* Ru(0001) (bare) versus SiOCH, represented by methylated amorphous SiO₂ with 2.8 Si–CH₃ and 1.4 OH per nm², initial uptake of bis(ethylcyclopentadienyl)ruthenium after the inhibitor bis(dimethylamino)dimethylsilane (100 Pa; a full layer wherever it stays), precursor at 10 Pa: transition-state theory on optB88-vdW//r2SCAN+rVV10 (no better than guessing on published processes) (remark: r2SCAN+rVV10 missed its lab check on sticking probabilities; first steps on ideal surfaces, not a film's selectivity; one patch of a glass that a learned potential made; the slab may have a lower form; this approach missed its lab check on selectivity; uptake on Ru(0001) is rough; uptake on SiOCH may be too high) log10 of the uptake rate ratio of Ru(0001) to SiOCH at 150 °C 19.3, log10 of the uptake rate ratio of Ru(0001) to SiOCH at 250 °C 14.5, log10 of the uptake rate ratio of Ru(0001) to SiOCH at 350 °C 11.3